Calculated properties

- ordered Hf₀.₅Zr₀.₅O₂ (Pc, no. 7), Ga_Hf–Si_Hf center, polar orthorhombic phase, Hf and Zr in alternate (001) planes, charge 0, spin 1/2, about C1 symmetry, nucleus: O with 1 Ga at 1.89 Å, 1 Zr at 2.15 Å and 1 Hf at 2.22 Å, 2.99 Å from the atom with the most spin: DD-PBE0 on HSE06 geometries (remark: a lower, rearranged state exists) Fermi contact hyperfine coupling a_iso of ¹⁷O -3.14 MHz, anisotropic ¹⁷O hyperfine coupling constant b (A∥ = a + 2b) -3.14 MHz, oxygen-17 quadrupole coupling constant (QCC) -4.00 MHz, N↑ − N↓ in the atom's Voronoi cell 0.017 electrons
- α-Al2O3 (R-3c), Y on Al's site next to Zn on Al's site, charge +1, spin 1, about C1 symmetry, nucleus: O with 4 Al at 1.88 to 2.04 Å, 2.45 Å from the atom with the most spin: DD-PBE0 on HSE06 geometries Fermi contact hyperfine coupling a_iso of ¹⁷O -11.8 MHz, anisotropic ¹⁷O hyperfine coupling constant b (A∥ = a + 2b) -11.3 MHz, oxygen-17 quadrupole coupling constant (QCC) -1.06 MHz, N↑ − N↓ in the atom's Voronoi cell 0.127 electrons
- monoclinic HfO₂, Lu_Hf–Cuᵢ center, charge +1, spin 1/2, about C1 symmetry, nucleus: O with 1 Cu at 1.90 Å, 2 Hf at 2.13 to 2.15 Å and 1 Lu at 2.28 Å, 1.9 Å from the atom with the most spin: r²SCAN on HSE06 geometries (remark: in a test radical the isotropic part was over 25% off the all-electron value) Fermi contact hyperfine coupling a_iso of ¹⁷O -34.6 MHz, anisotropic ¹⁷O hyperfine coupling constant b (A∥ = a + 2b) -18.5 MHz
- monoclinic ZrO₂, Ga_Zr–Nb_Zr center, charge +1, spin 1/2, about C1 symmetry, nucleus: O with 3 Zr at 2.04 to 2.18 Å, 2.94 Å from the atom with the most spin: HSE (remark: a lower, rearranged state exists) Fermi contact hyperfine coupling a_iso of ¹⁷O -3.71 MHz, anisotropic ¹⁷O hyperfine coupling constant b (A∥ = a + 2b) -4.15 MHz, oxygen-17 quadrupole coupling constant (QCC) -0.94 MHz, ηQ 0.49, N↑ − N↓ in the atom's Voronoi cell 0.022 electrons, PAW-sphere s spin population of the atom 0.001 electrons